Formula & Space group & Case & Functional & Remark & ZPL energy for electron capture by the +1 charge state [eV] & d$_{FC}$ (electron capture, initial charge state +1) [eV] & Mean energy of the phonons coupled to electron capture by a center of charge +1 [meV] & Lower-bound Huang-Rhys factor for capture of an electron by the defect with charge +1 & Classical NMP barrier (e⁻ capture, initial charge state +1) [eV] & Emission peak energy for radiative electron capture in charge state +1 [eV] \\
\hline
IrPSb & P2$_{1}$/c & O-on-P substitution (OP) & r²SCAN with HSE06 band edges & further charges may be stable & 0.73 & 0.25 & 11 & 22.5 & 0.22 & 0.48 \\